DFT results

We ran EAM (force field) on CoAgAu5 (R3m) and found that its shear modulus (Hill average) is 34.03 GPa, its Young's modulus (Hill average) is 95.27 GPa, its elastic constant C11 is 222.4 GPa, its elastic constant C12 is 139.6 GPa, its elastic constant C13 is 122.6 GPa and its elastic constant C33 is 216.3 GPa. We ran PET-OMat-S (machine-learned potential) on cubic NiRhAl₂ (Fm-3m) and found that its volume is 12.9 Å³/atom. We ran SCAN on monoclinic In₅Ga₃S₈ (Pm) and found that its hole mass (harmonic mean over directions) is 0.649 m_e. We ran r²SCAN+SOC on monoclinic tungstia (P2₁/c) (remark: doubtful) and found that its hole mass (harmonic mean over directions) is 1.777 m_e.